Compound, Symmetry, Method, Result
LaPt, "Cmcm, #63", OFR2, density of states within about 0.2 eV of the Fermi level 0.725 states/eV per atom; mean Fermi velocity 5.399 10⁵ m/s
Sc3InN4, "Cmmm, #65", HSE06, calculated smallest direct gap 1.853 eV